When the In(101)/W2C(111) (ζ-Fe2N type) interface is calculated with r²SCAN+rVV10, the ideal work of separation is 2.36 J/m^2, the work of adhesion (capped at twice the metal surface energy) is 1.03 J/m^2, the angle of contact is 0 ° and the film–substrate separation is 1.64 Å. We ran r²SCAN+rVV10 on P63mc CdS(0001)A on R-3m Sb2Te2Se(0001) and found that its ideal work of separation is 0.367 J/m^2, its shortest nearest-neighbour distance across the interface is 3.18 Å and its interfacial dipole energy is 0.599 eV.